Simulation summary

[r²SCAN] Sc2Al (P63/mmc) (remark: the magnetic order is undecided): largest atomic moment = 0.32 μB, magnetisation = 0.14 T, size of the spin polarisation at Fermi level = 53 %, lead of parallel spins over the best other order = 4 meV per magnetic atom
[HSE06] LaSb3S6 (P21/m): calculated band gap = 1.56 eV
[optB86b-vdW] 1T-TiSe2: formation energy = -1.15 eV per atom
[r²SCAN] δ′-Ti2N: density = 4.83 g/cm³, cohesive energy = 6.16 eV/atom, states at Fermi level = 0.406 per eV per atom [lab value: Ti2N (P42/mnm): density = 4.91 g/cm³ (X-ray density)]
[optB86b-vdW] orthorhombic Ta3Mo5 (Immm): net magnetic moment = 0.00 μB per atom
[r2SCAN+U] triclinic Fe4(P4O13)(PO4)(P2O7) (P-1) (remark: the magnetic order is undecided): largest atomic moment = 4.03 μB, magnetisation = 0.13 T, lead of parallel spins over the best other order = -14 meV per magnetic atom
[r2SCAN, quasi-harmonic to first order] Hf2ZrC3 (P-3m1): mean linear thermal expansion at 300 K by r2SCAN = 5.7 10⁻⁶/K, mean linear thermal expansion from 300 to 1000 K by r2SCAN = 6.8 10⁻⁶/K, mean Grüneisen parameter at 300 K by r2SCAN = 1.64, thermal pressure coefficient at 300 K by r2SCAN = 4.04 MPa/K
[Boltzmann equation in r2SCAN] orthorhombic LiAlSe2 (Pna21): share of the lattice thermal conductivity that is tunnelling between modes at 300 K by the Boltzmann equation in r2SCAN = 1.17 %, ratio of the best direction's lattice thermal conductivity to the worst's at 300 K by the Boltzmann equation in r2SCAN = 1.14, lattice thermal conductivity in r2SCAN at 300 K in the worst direction = 8.60 W/(m K), mean width of the phonons, as a share of their frequency, at 300 K by the Boltzmann equation in r2SCAN = 1.25 %, mean lattice thermal conductivity at 300 K by the Boltzmann equation in r2SCAN = 9.06 W/(m K)
[r²SCAN] monoclinic SrVO2(PO4) (P21/c): density = 3.86 g/cm³, energy above competing phases = -11 meV/atom, cohesive energy = 5.81 eV/atom
[DD-r2SCANH with spin-orbit coupling] tetragonal BiAsO4 (I41/a): excess of the least direct gap over the band gap by DD-r2SCANH = 0.13 eV
[a learned potential, harmonic, on a structure that the potential relaxed and DFT didn't] Mn5Si3-type Ti5Si3: lowest optical phonon at Γ (negative if imaginary) by a learned potential = 105 cm⁻¹, highest phonon at Γ without the LO shift by a learned potential = 452 cm⁻¹, lowest phonon among the waves that double the cell (negative if imaginary) by a learned potential = 100 cm⁻¹, most imaginary phonon (negative, or 0 if there is none) by a learned potential = 0 cm⁻¹, top of the phonon spectrum by a learned potential = 452 cm⁻¹, mean phonon frequency by a learned potential = 268 cm⁻¹
[r²SCAN] pyrite-type ZnSe2 (Pa-3), (100) surface: surface energy = 0.26 J/m²
[HSE06] tetragonal Cu2SeCl (I-42d): density = 4.78 g/cm³, energy above competing phases = 87 meV/atom
[r2SCAN+rVV10] monoclinic TlTeI3 (P21/c): shear modulus = 6 GPa, Young's modulus = 15 GPa
[r2SCAN+rVV10] rhombohedral ordered CaSe0.75S0.25 (R3m), (11-20) surface: surface energy = 0.59 J/m²
[rev-vdW-DF2] rhombohedral BaAl2O(BO3)2 (R32): density = 3.00 g/cm³, energy above competing phases = 32 meV/atom